Computed values

mBEEF gives a (100) surface slab of Al$_3$PdSr (about 13 Å thick, with Ga for the outermost Al) (remark: doubtful) a near-Fermi-level density of states (DOS, window half-width ≈ 0.2 eV) of 0.476 states/eV per atom.
r²SCAN gives the (010) surface of HfGa2 [Cmmm] (12.7 Å film) a near-Fermi-level density of states (DOS, window half-width ≈ 0.2 eV) of 0.303 states/eV per atom.
r²SCAN gives a (001) surface slab of Ag$_4$Au$_3$ (about 12 Å thick) (remark: doubtful) a near-Fermi-level density of states (DOS, window half-width ≈ 0.2 eV) of 0.238 states/eV per atom.
vdW-DF-C09 gives the Al$_2$Ga$_3$Y (11$\bar{2}$0) surface [No. 164] (11.3 Å film) a near-Fermi-level density of states (DOS, window half-width ≈ 0.2 eV) of 0.527 states/eV per atom.
HSE predicts that the Pd$_4$Sr$_2$P$_3$ (100) surface [No. 119] (4.2 Å film) has a near-Fermi-level density of states (DOS, window half-width ≈ 0.2 eV) of 0.324 states/eV per atom.
GGA-PBEsol predicts that Pd$_5$V$_4$ [No. 139] has a near-Fermi-level density of states (DOS, window half-width ≈ 0.2 eV) of 1.151 states/eV per atom, an isotropic shear modulus μ (Hill approximation) of 50.39 GPa, a polycrystalline Young's modulus (Hill) of 140.2 GPa, a C$_{11}$ of 268.1 GPa, a C$_{12}$ of 180.9 GPa and a C$_{13}$ of 198.5 GPa.
HSE predicts that the Al$_3$Pd$_2$PtZr$_3$ (10$\bar{1}$0) surface [No. 189] (6.0 Å film) has a near-Fermi-level density of states (DOS, window half-width ≈ 0.2 eV) of 0.474 states/eV per atom.
SOGGA gives the Pd$_3$Zr (100) surface [No. 139] (5.9 Å film) a near-Fermi-level density of states (DOS, window half-width ≈ 0.2 eV) of 0.733 states/eV per atom.
AM05 gives a (100) surface slab of AlZnZr$_2$ (about 11 Å thick ({110} on the underlying tetragonal axes), with In for the outermost Al) a near-Fermi-level density of states (DOS, window half-width ≈ 0.2 eV) of 0.915 states/eV per atom.
GGA-PBEsol gives the (010) surface of RhCo4Pt3 [C2/m] (6.6 Å film) a near-Fermi-level density of states (DOS, window half-width ≈ 0.2 eV) of 1.319 states/eV per atom, a spin polarization around the Fermi energy of -44.55 % and a maximum spin magnetic moment on a single atom of 2.046 μB.
LDA gives the ZnCa$_4$Sr$_3$ (110) surface [No. 123] (8.2 Å film) a near-Fermi-level density of states (DOS, window half-width ≈ 0.2 eV) of 1.112 states/eV per atom.
TM predicts that the AlAg$_2$ (110) surface [No. 15] (8.2 Å film) (remark: doubtful: a label or description may not fit the structure that was computed) has a near-Fermi-level density of states (DOS, window half-width ≈ 0.2 eV) of 0.258 states/eV per atom.
r2SCAN+D3(BJ) predicts that an ultrathin sheet of TaHf$_2$Se$_6$ [No. 148] (1 layer) (remark: doubtful) has a near-Fermi-level density of states (DOS, window half-width ≈ 0.2 eV) of 0.428 states/eV per atom.
r²SCAN gives the AlYSi (10$\bar{1}$0) surface [No. 189] (6.0 Å film) a near-Fermi-level density of states (DOS, window half-width ≈ 0.2 eV) of 0.355 states/eV per atom.
GGA-PBEsol predicts that the (110) surface of WFe2Al [P4/mmm] (12.1 Å film) has a near-Fermi-level density of states (DOS, window half-width ≈ 0.2 eV) of 1.018 states/eV per atom.
LDA gives the ScYAs (101) surface [No. 129] (14.4 Å film) a near-Fermi-level density of states (DOS, window half-width ≈ 0.2 eV) of 1.164 states/eV per atom.
SG4 gives the (001) surface of La5Pt2 [C2/c] (3.6 Å film) a near-Fermi-level density of states (DOS, window half-width ≈ 0.2 eV) of 1.762 states/eV per atom.
HISS predicts that the InZnHf$_2$ (110) surface [No. 123] (8.5 Å film) has a near-Fermi-level density of states (DOS, window half-width ≈ 0.2 eV) of 0.820 states/eV per atom.
SCAN+rVV10 predicts that the Ag$_2$AuS$_2$ (101) surface [No. 139] (7.2 Å film) has a near-Fermi-level density of states (DOS, window half-width ≈ 0.2 eV) of 0.505 states/eV per atom.
r²SCAN gives the Pt$_2$CaGeSi (100) surface [No. 129] (12.7 Å film) a near-Fermi-level density of states (DOS, window half-width ≈ 0.2 eV) of 0.337 states/eV per atom.
GGA-PBEsol predicts that the YMg$_5$ (10$\bar{1}$0) surface [No. 155] (9.6 Å film) has a near-Fermi-level density of states (DOS, window half-width ≈ 0.2 eV) of 0.801 states/eV per atom.
vdW-DF3-opt2 predicts that Au2SiTe4 [I-42m] has a near-Fermi-level density of states (DOS, window half-width ≈ 0.2 eV) of 0.646 states/eV per atom.
LDA predicts that the InTeS$_2$ (11$\bar{2}$0) surface [No. 166] (5.7 Å film) (remark: doubtful: the k-mesh, or the interpolation on it, may be too coarse) has a near-Fermi-level density of states (DOS, window half-width ≈ 0.2 eV) of 0.293 states/eV per atom.
GGA-PBEsol predicts that the Al$_2$Cu$_4$Ag (100) surface [No. 139] (4.5 Å film) (remark: doubtful) has a near-Fermi-level density of states (DOS, window half-width ≈ 0.2 eV) of 0.440 states/eV per atom.
HSEsol gives the Ir$_4$Mn (001) surface [No. 87] (7.6 Å film) (remark: not the ground state) a near-Fermi-level density of states (DOS, window half-width ≈ 0.2 eV) of 0.601 states/eV per atom, a spin polarization around the Fermi energy of 24.11 % and a maximum spin magnetic moment on a single atom of 4.490 μB.
HSE gives the SnInSr$_2$ (100) surface [No. 11] (12.5 Å film) a near-Fermi-level density of states (DOS, window half-width ≈ 0.2 eV) of 0.505 states/eV per atom.
r2SCAN+SOC predicts that Cu$_7$Ag$_2$ [No. 71] has a near-Fermi-level density of states (DOS, window half-width ≈ 0.2 eV) of 0.265 states/eV per atom.
r2SCAN+rVV10 predicts that the NiFeTi$_4$ (100) surface [No. 65] (8.4 Å film) has a near-Fermi-level density of states (DOS, window half-width ≈ 0.2 eV) of 0.926 states/eV per atom.
BEEF-vdW gives the Ga$_2$TiZr$_2$ (100) surface [No. 127] (10.5 Å film) a near-Fermi-level density of states (DOS, window half-width ≈ 0.2 eV) of 0.946 states/eV per atom, a spin polarization around the Fermi energy of 4.58 % and a maximum spin magnetic moment on a single atom of 1.021 μB.
HSE predicts that the (001) surface of Co3Si [Cmcm] (7.3 Å film) (remark: doubtful: the cells may be in different spin or electronic states, so their differences needn't come from the stated change) has a near-Fermi-level density of states (DOS, window half-width ≈ 0.2 eV) of 0.148 states/eV per atom, a spin polarization around the Fermi energy of 68.06 % and a maximum spin magnetic moment on a single atom of 2.080 μB.
HSE gives the La$_2$Ag$_2$SiSn (11$\bar{2}$0) surface [No. 156] (9.3 Å film) (remark: doubtful) a near-Fermi-level density of states (DOS, window half-width ≈ 0.2 eV) of 0.250 states/eV per atom.
r2SCAN+D3(BJ) gives an ultrathin sheet of Nb$_2$PdS$_6$ [No. 12] (1 layer) a near-Fermi-level density of states (DOS, window half-width ≈ 0.2 eV) of 0.142 states/eV per atom.